Computed values

the surface reaction HI* + O* → OH* + I* on the Si-terminated Mo5Si3(110) surface was studied in harmonic transition-state theory on rev-vdW-DF2 (remark: this method missed its lab check on barriers), where its log10 of the forward rate constant in s⁻¹ at 200 °C, per site at unit coverages equals 10.2, its log10 of the forward rate constant in s⁻¹ at 300 °C, per site at unit coverages equals 10.6, its log10 of the forward rate constant in s⁻¹ at 400 °C, per site at unit coverages equals 10.9 and its base-10 logarithm of the per-site reverse rate constant in s⁻¹ at 300 °C and unit coverages equals 0.6.